Formula & Space group & System & Functional & Remark & Result \\
\hline
VFe$_{3}$ & Pm$\bar{3}$m & - & MS-B86bl & doubtful & net magnetization 1.19 μ_B/atom \\
Ca$_{3}$CdO$_{4}$ & R$\bar{3}$m & - & r2SCAN & - & computed band gap 3.07 eV \\
Y$_{3}$Sb$_{2}$Te & P$\bar{3}$m1 & - & MACE-MPA-0 (machine-learned potential) & without LO-TO splitting & maximum zone-center phonon frequency (no LO-TO splitting) 159 cm⁻¹ \\
Al$_{4}$B$_{2}$N$_{2}$As$_{3}$P & P1 & at 5 GPa & HSE06 & - & strong-absorption onset (α = 10 μm⁻¹) 3.221 eV; R at 589 nm 25.24 %; real refractive index (589 nm) 3.018; imaginary refractive index (589 nm) 0.042; real refractive index (193 nm) 2.923; imaginary refractive index (193 nm) 2.551 \\